Simulation summary

We ran DFT-r2SCAN on the 12 non-hydroxyl O atoms (those within 4 Å of the defect) at interstitial H (charge -1; as a hydroxyl; nearest metals Zn at 2.3 Å, Zn at 2.4 Å, Zn at 2.5 Å, Zn at 2.7 Å and Zn at 2.9 Å) in amorphous indium zinc oxide with an atomic In:Zn ratio of 1:3 (remark: not checked against measurements; a learned potential made the glass; it may ionize in a larger cell; metals trap two of the electrons, and in HSE06 such forms are almost never as stable as charge +1; includes a lasting rearrangement of the glass; without the cell's charged background, about 0.2 eV higher per unit of positive charge) and found that its mean O 1s binding energy shift in the initial-state approximation, relative to the same atoms without the defect is 0.06 eV.